First-principles data

Formula	Symmetry	Method	Result
La4Ag2AuIn	R-3m	DFT (r2SCAN)	elastic stiffness C11 77.5 GPa; elastic stiffness C12 52.7 GPa; elastic stiffness C13 42.1 GPa; elastic stiffness C33 90.9 GPa; elastic stiffness C44 16.1 GPa; elastic stiffness C14 -4.1 GPa
cubic CuAuZnAl	F4̄3m, No. 216	DFT (r2SCAN)	unscreened plasma energy of the conduction electrons 8.34 eV; position of the lowest plasmon resonance 14.43 eV; −ε′/ε″ (633 nm) 0.27; solar absorptance αs (opaque) 28 %; visible light transmission (VLT) through a 10 nm film 17 %; mean ε2 over 800–2500 nm (interband only, no Drude term) 8.9
AgAsS2	Cc	DFT (r2SCAN)	electron density-of-states effective mass 1.0 m_0; effective DOS Nc (T = 300 K) 2.5e+19 cm⁻³; ΔE to next CB 0.91 eV; effective mass (holes) 0.89 m_0; hole DOS effective mass 1.1 m_0; Nv at room temperature 2.8e+19 cm⁻³
Mn4P6ON12	I-43m	DFT (r2SCAN)	electron density-of-states effective mass 1.0 m_0; effective DOS Nc (T = 300 K) 2.6e+19 cm⁻³; CB1–CB2 separation within the CBM spin channel 0.09 eV; effective mass (holes) 2.2 m_0; hole DOS effective mass 4.1 m_0; Nv at room temperature 2.1e+20 cm⁻³
K2Cu(SO4)2·6H2O	P21/c	hybrid DFT (HSE06)	computed smallest direct band-gap energy Eg,dir 4.53 eV
tetragonal Ba₂Mg₄AgIn₃	P4̄m2, No. 115	DFT (r2SCAN)	per-atom electron population of the occupied In(5p) states 3.5; band center ε_5p − EF of occupied In states -1.40 eV
tetragonal Sc₂Rh₅ZnB₂	P4/mbm, No. 127	DFT (r2SCAN)	average Bader volume of Sc 9.8 Å3; average Bader volume of Rh 17.0 Å3; average Bader volume of Zn 11.6 Å3; average Bader volume of B 7.4 Å3
monoclinic KIn₂PuCl₆	C2, No. 5	r2SCAN+U	site-resolved magnetic moment (Pu) 4.71 Bohr magnetons
monoclinic Sc₂WRuC₃	Cm, No. 8	DFT (r2SCAN)	minimum ruthenium–carbon bond distance d_min 1.99 angstrom; minimum tungsten–carbon bond distance d_min 1.99 angstrom; minimum scandium–carbon bond distance d_min 2.27 angstrom
orthorhombic Mg₂Rh₅Si₃	Cmc2₁, No. 36	DFT (r2SCAN)	mean Bader effective charge QB of Mg 1.64 e; mean Bader effective charge QB of Rh -1.05 e; mean Bader effective charge QB of Si 0.67 e
rhombohedral CsBe₂(BO₃)F₂	R32, No. 155	DFT (r2SCAN)	electron density-of-states effective mass 0.51 m_0; effective DOS Nc (T = 300 K) 9.3e+18 cm⁻³; ΔE to next CB 1.76 eV; effective mass (holes) 3.7 m_0; hole DOS effective mass 7.0 m_0; Nv at room temperature 4.6e+20 cm⁻³
Mg6IrGa2	P-62m	DFT (r2SCAN)	bulk modulus K 61 GPa